Calculated properties

Q: What does r2SCAN give for amorphous Ca40Cu20Zr40 alloy (remark: a learned potential made the glass; the alloy has partly unmixed)?
A: The harmonic specific heat at 500 K is 0.378 J/(g K) and the harmonic specific heat at 600 K is 0.379 J/(g K).

Task: estimate the r2SCAN with HSE06's shift result for a-SiO2-Al2O3-K2O (molar ratio 70.1:16.9:13) (remark: a learned potential made the glass).
Answer: calculated optical band gap Eg from the Tauc plot 6.356 eV and index of refraction at 633 nm 1.485